CC(O)CCO adsorbed on the Ir (100) facet by RPBE//rev-vdW-DF2 (remark: the same calculation in rev-vdW-DF2 missed its lab check) -> formation energy (against CH4(g), H2O(g) and H2(g)) 7.17 eV
Rh(C2H4)(acac) adsorbed on Rh(100), acac: acetylacetonate by rev-vdW-DF2 (remark: this method missed its lab check) -> formation energy (against Rh(s), CH4(g), H2O(g) and H2(g)) 5.21 eV
CH₃C(CH₂)CH₂ on Al/Ru-terminated RuAl(110) by rev-vdW-DF2 (remark: this method missed its lab check) -> formation energy (against CH4(g) and H2(g)) 2.20 eV
H* on EtCp-precovered Ru(101̄5) (1.8 EtCp/nm²), A = 1.69 nm² by r2SCAN+rVV10//rev-vdW-DF2 (remark: the same calculation in rev-vdW-DF2 missed its lab check on clean surfaces) -> formation energy (against H2(g)) -0.83 eV